First-principles data

According to HISS, V_O+H+F near the interface of amorphous Al2O3 on amorphous InGaZnO4 (2.4 Å deep in a-InGaZnO4, measured from interface 1) (remark: one site in one model; a nearby site is lower; a lower state of another sort isn't counted; a lower structure may be missing; not checked against measurements) has a binding energy (positive if bound) relative to a free H atom and a free F atom (charge +2 before and after) of 8.88 eV, a binding energy (positive if bound) relative to a free H atom and a free F atom (Fermi level at the VBM of amorphous InGaZnO4) of 8.88 eV and a binding energy (positive if bound) relative to a free H atom and a free F atom (Fermi level at mid-gap of amorphous InGaZnO4) of 8.88 eV. At the r2SCAN level, a near-interface oxygen vacancy with H and F added to it in the a-SiO2/a-InGaZnO4 stack (model 2) (3.2 Å deep in a-InGaZnO4, measured from interface 1) (remark: one site in one model; a nearby site is lower; a lower state of another sort isn't counted; a lower structure may be missing; not checked against measurements) shows a binding energy (positive if bound) relative to a free H atom and a free F atom (charge +2 before and after) of 8.51 eV, a binding energy (positive if bound) relative to a free H atom and a free F atom (Fermi level at the VBM of amorphous InGaZnO4) of 8.51 eV and a binding energy (positive if bound) relative to a free H atom and a free F atom (Fermi level at mid-gap of amorphous InGaZnO4) of 8.51 eV.